Ga4ZnMgO8 (F-43m) | MACE-MPA-0 (machine-learned potential) | formation energy -2.11 eV per atom